Simulation summary

r²SCAN on r²SCAN+rVV10 geometries predicts that a surface Mo atom (bonded to 10 Mo, and to 2 O and Ru of the adsorbate; level with the adsorbate-free surface's top heavy atom) beside intact adsorbed Ru(acac)3 on bare Mo(110) (coverage 0.65 per nm²) (remark: partly dissociated, with a bond stretched by over 18%; at best metastable, as a reacted form is lower) has a Mo Bader charge (ground state) of 0.55 e and a Bader atomic charge q(Mo) in the core-hole final state, hole charge counted of 0.09 e.